First-principles data

GaN8Y7 in P-6m2 by DFT (PBEsol) -> ρ 5.161 g/cm3, mean nearest-neighbour distance 2.257 Å, unit-cell parameter a 3.953 Å, cell parameter along the c axis 19.12 Å, average nearest-neighbor distance at the 4-coordinate Y site 2.304 Å
bcc Fe in Im-3m by DFT (PBEsol) (remark: doubtful) -> ρ 8.583 g/cm3; vs measured: density 7800 kg/m³ (purified)
PbSiAs2 in R3m by PBE+D3(BJ) -> ρ 5.636 g/cm3, mean nearest-neighbour distance 2.458 Å, unit-cell parameter a 3.882 Å, cell parameter along the c axis 26.07 Å, average nearest-neighbor distance at the 4-coordinate Si site 2.430 Å
ordered In0.75Al0.25As in Cc by r2SCAN meta-GGA -> ρ 5.170 g/cm3, mean nearest-neighbour distance 2.546 Å, unit-cell parameter a 14.69 Å, cell length b 8.482 Å, cell parameter along the c axis 7.338 Å, β (conventional cell) 109.4 deg
Co2Mo3RuSi3 in P3m1 by DFT (PBE) -> ρ 7.238 g/cm3, mean nearest-neighbour distance 2.414 Å, unit-cell parameter a 3.969 Å, cell parameter along the c axis 9.937 Å, average nearest-neighbor distance at the 8-coordinate Co site 2.441 Å
HfNbO4 in Pc by DFT (PBE) -> ρ 8.184 g/cm3, mean nearest-neighbour distance 2.074 Å, unit-cell parameter a 5.103 Å, cell length b 5.140 Å, cell parameter along the c axis 5.299 Å, β (conventional cell) 101.7 deg
trigonal As2Mg3 by DFT (PBEsol) -> ρ 3.522 g/cm3, mean nearest-neighbour distance 2.665 Å, unit-cell parameter a 4.260 Å, cell parameter along the c axis 6.682 Å, average nearest-neighbor distance at the 7-coordinate As site 2.753 Å; vs measured: a = 4.264, c = 6.738 Å (La2O3 type); As2Mg3 (Mn2O3 type, Ia-3): density 3.148 g/cm³
ordered Mg0.5Zn0.5O in P3m1 by DFT (PBEsol) -> ρ 4.259 g/cm3, mean nearest-neighbour distance 1.973 Å, unit-cell parameter a 3.265 Å, cell parameter along the c axis 15.42 Å, average nearest-neighbor distance at the 4-coordinate Mg site 1.972 Å
Ge3Sb4 in Fd-3m by DFT (PBE) -> ρ 5.692 g/cm3, mean nearest-neighbour distance 2.747 Å, unit-cell parameter a 11.80 Å, average nearest-neighbor distance at the 4-coordinate Sb site 2.828 Å
ordered MgS0.75Te0.25 in P3m1 by DFT (PBEsol) -> ρ 2.677 g/cm3, mean nearest-neighbour distance 2.481 Å, unit-cell parameter a 4.139 Å, cell parameter along the c axis 13.42 Å, average nearest-neighbor distance at the 4-coordinate Mg site 2.536 Å
O8PbSi2Sn in Pmmm by DFT (PBEsol) -> ρ 6.819 g/cm3, mean nearest-neighbour distance 1.848 Å, unit-cell parameter a 2.988 Å, cell length b 6.367 Å, cell parameter along the c axis 6.529 Å, average nearest-neighbor distance at the 6-coordinate Pb site 2.110 Å
MnSSeZn in R3m by DFT (PBEsol) (remark: not the ground state) -> ρ 5.553 g/cm3, mean nearest-neighbour distance 2.562 Å, unit-cell parameter a 3.644 Å, cell parameter along the c axis 18.05 Å, average nearest-neighbor distance at the 6-coordinate Zn site 2.582 Å
Co in Im-3m by DFT (PBEsol) -> ρ 9.225 g/cm3, mean nearest-neighbour distance 2.397 Å, unit-cell parameter a 2.768 Å, average nearest-neighbor distance at the 8-coordinate Co site 2.397 Å; vs measured: a = 2.82 Å (bcc); Co (P63/mmc): density 8860 kg/m³ (at STP)
TiAgAl in P3m1 by DFT (PBE) -> ρ 5.971 g/cm3, mean nearest-neighbour distance 2.838 Å, unit-cell parameter a 2.884 Å, cell parameter along the c axis 7.053 Å, average nearest-neighbor distance at the 12-coordinate Ag site 2.897 Å
Hf2Ta5N7 in C2/m by DFT (PBE) -> ρ 14.59 g/cm3, mean nearest-neighbour distance 2.198 Å, unit-cell parameter a 10.49 Å, cell length b 3.128 Å, cell parameter along the c axis 9.482 Å, β (conventional cell) 96.06 deg
AuHg3 in Pm-3m by DFT (PBEsol) -> ρ 16.06 g/cm3, mean nearest-neighbour distance 3.080 Å, unit-cell parameter a 4.355 Å, average nearest-neighbor distance at the 12-coordinate Hg site 3.080 Å